Simulation summary

HSE06 predicts that orthorhombic Au2ScF5 (Immm) (at a pressure of 6 GPa) has a calculated smallest direct gap of 1.690 eV.
TPSSh gives monoclinic Sr3CaSe8 (P2) (ε_[001] = +1.6%, uniaxial) a calculated smallest direct gap of 1.350 eV.
r2SCAN gives trigonal Zr2N2Se (P-3m1) a calculated smallest direct gap of 1.863 eV.
LAK gives monoclinic AlGa3S2Se4 (Cm) a calculated smallest direct gap of 2.583 eV.